First-principles data

formula & symmetry & method & formation energy [eV per atom] \\
\hline
YRhSn & P$\bar{6}$2m, No. 189 & r2SCAN & -0.95 \\
BaAl2TeBr6 & P1 & r2SCAN+rVV10 & -1.51 \\
ordered Mg$_{0.5}$Zn$_{0.5}$O$_{2}$ & P2/m, No. 10 & r2SCAN & -1.36 \\
RbLaO$_{2}$ & R$\bar{3}$m, No. 166 & HSE06 & -2.65 \\
ZrIrSn & P$\bar{6}$2m, No. 189 & r2SCAN & -0.81 \\
LiAcH3 & Pm-3m & BEEF-vdW & -0.36 \\
cubic antiperovskite Ca$_{3}$PbO & - & HSE06 & -1.62 \\
BaZnSi & P6$_{3}$/mmc, No. 194 & r2SCAN+rVV10 & -0.47 \\